[HSE] Ni2VTe2Se (P21/m): computed bandgap energy = 0.00 eV
[HSE] Cu2Cr3NbS8 (C2): computed bandgap energy = 0.29 eV
[HSE] InTl2I3 (Immm): computed bandgap energy = 2.10 eV
[r²SCAN] PtPd6Fe5 (Immm): computed bandgap energy = 0.00 eV
[r2SCAN+rVV10] AmFrPo2 (R-3m): computed bandgap energy = 0.00 eV
[HSE] C16H16BrNO2 (P-1): computed bandgap energy = 4.16 eV
[HSE] V4InCuS8 (I-4m2): computed bandgap energy = 1.60 eV
[HSE] KZn4B3O9 (P2/c): computed bandgap energy = 4.75 eV
[r2SCAN+rVV10] Pd2IrSr8 (C2/m): computed bandgap energy = 0.00 eV
[HSE] PuYbBa2O6 (C2/m): computed bandgap energy = 2.95 eV
[HSE] CCl3F (Pbca): computed bandgap energy = 6.33 eV
[HSE] AcFe2Cl8 (P-1): computed bandgap energy = 1.45 eV
[HSE] Ga3Cr4Y2N3 (C2/c): computed bandgap energy = 0.75 eV
[HSE] CsPHS3 (Cm): computed bandgap energy = 2.94 eV
[r2SCAN+U+rVV10] AgNiCl4 (P2/m): computed bandgap energy = 0.10 eV
[HSE] SrMo2O16P4 (P2_1/c): computed bandgap energy = 3.22 eV
[HSE] ZrCu2Cs2Te4 (C222): computed bandgap energy = 1.90 eV
[HSE] Na5TlO4 (Pbca): computed bandgap energy = 2.55 eV
[HSE] RbAg2MoBr8 (P-1): computed bandgap energy = 0.00 eV
[HSE] TlRb5I6 (C2/m): computed bandgap energy = 4.72 eV
[HSE] Co2ZnS4 (Fd-3m): computed bandgap energy = 1.73 eV
[r²SCAN] RbCu2H3Se2O10 (C2/m): computed bandgap energy = 1.37 eV
[r²SCAN] PaSr3O6 (R-3): computed bandgap energy = 0.00 eV
[r2SCAN+rVV10] CuCs2Br4 (Pnma): computed bandgap energy = 0.55 eV
[r²SCAN] Sn3Pd2Ca3 (C2/m): computed bandgap energy = 0.00 eV
[r²SCAN] Pb2HgNpO6 (R3): computed bandgap energy = 1.78 eV
[HSE] CuCrP2Se6 (C2): computed bandgap energy = 1.37 eV
[HSE] Y2Bi4S9 (P-3c1): computed bandgap energy = 2.16 eV
[HSE] Co3MnP4O16 (Pm): computed bandgap energy = 2.21 eV
[HSE] CoYF7 (P2_1/c): computed bandgap energy = 3.55 eV
[HSE] LaAsO3 (R-3m): computed bandgap energy = 5.28 eV
[HSE] NiTi3V2P6O24 (R3): computed bandgap energy = 1.74 eV